Calculated properties

| formula | space group | system | theory | average volume per atom [Å³/atom] |
|---|---|---|---|---|
| Mg4HgPbSe4Te2 | Cm, #8 | +3% biaxial strain in the (010) plane | CHGNet 0.3.0 (machine-learned potential) | 32 |
| TaTi3Si4C8 | R3m, #160 | at 6 GPa | r2SCAN | 12 |
| Al2Co7Ni | P3m1 | at 20 GPa | EAM (force field) | 11 |
| Sc2PdNi3Al2 | P3m1, #156 | - | r2SCAN | 15 |